Calculated properties

According to hybrid DFT (HSE06), the point defect V(Nb) (q = 0) (17-fold site) in Nb5BGe3 in P63/mcm, hexagonal (36-atom cell, chemical potentials of the pure elements) (remark: doubtful: it includes the strain energy of another functional's geometry) has a formation enthalpy of 3.04 eV. According to PBEsol+DMFT, the (101) surface of MnAl in P4/mmm (10.7 Å film) has a maximum long-time d-shell magnetic moment in the paramagnetic phase of 2.840 μB and a largest unscreened (instantaneous) d-shell local moment of 3.161 μB. At the r2SCAN+D3(BJ)-ATM level, a neutral Ca interstitial in Ca2Au3InGa4 in P-4m2 (30-atom cell) shows a density of states N(E) averaged over approximately E_F ± 0.4 eV of 0.359 states/eV per atom. At the DFT (r2SCAN) level, the point defect Sr(i) (q = 0) in Sr4N2BrI in R-3m, rhombohedral (supercell size: 32 atoms) shows a M_tot per cell of 2 μB and a maximum local spin moment of 0.200 μB.